1. near-interface V_S, amorphous HfO<sub>2</sub> on 1L MoS<sub>2</sub>, 1.5 Å deep in single-layer MoS<sub>2</sub> (interface 2), Mo-coordinated site, CN = 3: TASK (remark: one site in one model; a broken-symmetry spin state; the same calculation in HSE06 missed its lab check) (0/-1) charge transition level above the VBM of monolayer MoS<sub>2</sub> 1.45 eV